DFT results

At the ωB97M-V//ωB97X-D3(BJ) level, the gas-phase ion-pair formation e⁻ + SiH(OMe)3 → SiH(OMe)2⁺ + OCH3⁻ + e⁻ (remark: not checked against measurements) shows a thermodynamic energy threshold E_thr at 0 K of 9.99 eV.
At the r2SCAN-D4//ωB97X-D3(BJ) level, the electron-induced heterolytic dissociation As(SiH3)3 → As(SiH3)2⁻ + SiH3⁺ in the gas phase (remark: not checked against measurements) shows a thermodynamic energy threshold E_thr at 0 K of 8.89 eV.
According to r2SCAN-D4//ωB97X-D3(BJ), dissociative electron attachment to gas-phase RuCl4 yielding RuCl3⁻ + Cl (remark: not checked against measurements; a ground state's spin is unsure) has a thermodynamic energy threshold E_thr at 0 K of -0.76 eV.
At the B2GP-PLYP-D3(BJ)//ωB97X-D3(BJ) level, the gas-phase dissociative ionization e⁻ + InMe3(C2H4) → InMe3 + C2H4⁺ + 2 e⁻ (remark: not checked against measurements) shows a thermodynamic energy threshold E_thr at 0 K of 10.56 eV.
At the ωB97M-V//ωB97X-D3(BJ) level, the gas-phase dissociative ionization e⁻ + Si(NEt2)(OMe)2 → Si(OMe)2⁺ + NEt2 + 2 e⁻ (remark: not checked against measurements) shows a thermodynamic energy threshold E_thr at 0 K of 10.33 eV.
According to PBE0-D3(BJ)//ωB97X-D3(BJ), the gas-phase dissociative electron attachment e⁻ + SnMe3(NEt2) → SnMe2(NEt2) + CH3⁻ (remark: not checked against measurements) has a thermodynamic energy threshold E_thr at 0 K of 2.79 eV.
At the ωB97M-V//ωB97X-D3(BJ) level, the gas-phase dissociative ionization e⁻ + TiI4 → TiI3 + I⁺ + 2 e⁻ (remark: not checked against measurements; unsure, as CCSD(T) disagrees; includes a large, rough spin-orbit shift) shows a thermodynamic energy threshold E_thr at 0 K of 12.36 eV.
At the PBE0-D3(BJ)//ωB97X-D3(BJ) level, the gas-phase dissociative ionization e⁻ + AsH2(OSiMe3) → AsH2 + OSiMe3⁺ (rearranged) + 2 e⁻ (remark: not checked against measurements) shows a thermodynamic energy threshold E_thr at 0 K of 9.34 eV.
At the r2SCAN-D4//ωB97X-D3(BJ) level, the gas-phase dissociative electron attachment e⁻ + AlMe2(nBu) → AlMe2 + nBu⁻ (remark: not checked against measurements) shows a thermodynamic energy threshold E_thr at 0 K of 3.24 eV.
At the CCSD(T)//ωB97X-D3(BJ) level, the gas-phase dissociative ionization e⁻ + AlH2(SiH3) → AlH(SiH3)⁺ + H + 2 e⁻ (remark: not checked against measurements) shows a thermodynamic energy threshold E_thr at 0 K of 10.12 eV.
At the CCSD(T)//ωB97X-D3(BJ) level, the gas-phase ion-pair formation e⁻ + InMe(NMe2) → InMe⁺ + NMe2⁻ + e⁻ (remark: not checked against measurements) shows a thermodynamic energy threshold E_thr at 0 K of 7.99 eV.
At the ωB97M-V//ωB97X-D3(BJ) level, the gas-phase dissociative electron attachment e⁻ + GaClBr → GaCl⁻ + Br (remark: not checked against measurements) shows a thermodynamic energy threshold E_thr at 0 K of 1.20 eV.
At the B2GP-PLYP-D3(BJ)//ωB97X-D3(BJ) level, the gas-phase dissociative ionization e⁻ + PCl2(OiPr) → PCl2 + OiPr⁺ (rearranged) + 2 e⁻ (remark: not checked against measurements) shows a thermodynamic energy threshold E_thr at 0 K of 9.43 eV.
At the PBE0-D3(BJ)//ωB97X-D3(BJ) level, the gas-phase dissociative electron attachment e⁻ + MoCp(CO)2(NO) → MoCp(CO)(NO)⁻ + CO (remark: not checked against measurements) shows a thermodynamic energy threshold E_thr at 0 K of 0.79 eV.
At the PBE0-D3(BJ)//ωB97X-D3(BJ) level, gas-phase dissociative attachment (e + CHF2CF2CHF2 → CHF2⁻ + CHF2CF2) (parent molecule: 1,1,2,2,3,3-hexafluoropropane) (remark: not checked against measurements) shows a thermodynamic energy threshold E_thr at 0 K of 3.23 eV.
According to B2GP-PLYP-D3(BJ)//ωB97X-D3(BJ), the polar dissociation of an isolated As(SH)3 molecule to As(SH)2⁺ and SH⁻ by electron impact (remark: not checked against measurements) has a thermodynamic energy threshold E_thr at 0 K of 7.61 eV.